Simulation summary

With SOGGA11, we obtain for a neutral Sb antisite on the As site in UAsSb (space group P4/nmm) (24 atoms/cell) (remark: doubtful) a net spin magnetic moment per cell of 0.126 μB.
With DFT-PBEsol, we obtain for Y3Ni2AuIn3 (space group P31m) a DOS within ~0.4 eV of E_F of 0.626 states/eV per atom.
With hybrid DFT (HSE06), we obtain for Se at the Po position in Cd2SPo (space group I-42d) (on 1 of 8 sublattice sites) (remark: doubtful: it includes the strain energy of another functional's geometry) an energy of substitution of -0.69 eV.
With HSE12, we obtain for KNaSmTaO5 (100) (space group P4/nmm) (film thickness 5.7 Å) a magnetic moment per atom of 0.56 μB per atom.
When SnS2 (hexagonal, P-3m1) is measured, the band gap is 2.3 eV. Calculations on SnS2 (space group Fd-3m) with N12 yield a computed width of the largest electronic gap close to E_F of 1.408 eV and a computed energy of the lowest unoccupied state relative to the highest occupied state of 1.408 eV.
Calculations on Li4NbSnF12 (space group C2/m) with PET-MAD-S 1.6 (machine-learned potential) yield a bulk modulus B_0 of 63 GPa.
Calculations on ScV4Ru5 (space group P4/mmm) with DFT-PBEsol yield a C33 of 335.9 GPa, a C44 of 101.2 GPa, a Poisson's ratio (Voigt–Reuss–Hill average) of 0.325, an isotropic aggregate V_P of 6.322 km/s, an aggregate shear-wave velocity V_S of 3.222 km/s and an elastic Debye temperature θ_D of 449.7 K.
With MACE-MPA-0 (machine-learned potential), we obtain for a neutral Fe vacancy defect in Fe2Pt4Ni3 (space group C2/m) (pure-element reservoirs, 36-atom supercell) a formation enthalpy of 1.79 eV.
Calculations on SrAlSiH (11-20) (space group P3m1) (film thickness 4.2 Å) with HSEsol yield an ionization energy of 4.00 eV.
With PET-OMAD-S (machine-learned potential), we obtain for Ti2MoWGe4Si4 (space group C222) a bulk modulus B_0 of 159 GPa.
Calculations on Zr at the Zn position in ilmenite-type ZnSnO3 (space group R-3) (on 1 of 8 sublattice sites) with MACE-MPA-0 (machine-learned potential) yield an energy of substitution of -3.86 eV.
Calculations on MgAgInS3 (space group Cm) with PET-OMat-S (machine-learned potential) yield a bulk modulus B_0 of 51 GPa.